DFT results

Li5AgO2S (P4/mmm), +1.5% uniaxial strain along [100]
functional: PBE
remark: doubtful
average electron effective mass: 0.75 m₀

TiVCo2Si2 (Pmn21, No. 31), (001) biaxial strain, ε = +1.5%
functional: PBE
density of states within about 0.4 eV of the Fermi energy: 0.824 states/eV per atom
strain energy: 5.799 meV per atom
mean biaxial stress (tension positive): 4.798 GPa